DFT results

gas-phase reaction of Ru(CO)4 with H2 giving the oxidative-addition product RuH2(CO)4
functional: PW6B95-D3(BJ) on a saddle from the learned potential OrbMol-v2
remark: not checked against measurements; DFT didn't confirm this saddle
transition-state energy without ZPE or thermal corrections vs. the free reactants (singlet route, step 1 of 2): -8.3 kJ/mol
transition-state energy without ZPE or thermal corrections vs. the free reactants (singlet route, step 2 of 2): -41.9 kJ/mol

vapor-phase ligand redistribution NbCl5 + Al(N(CH3)2)3 → Nb(N(CH3)2)Cl4 + Al(N(CH3)2)2Cl
functional: PBE0-D3(BJ) on a saddle from the learned potential OrbMol-v2
remark: not checked against measurements; DFT didn't confirm this saddle
transition-state energy without ZPE or thermal corrections vs. the free reactants (singlet route, step 2 of 2): -91.0 kJ/mol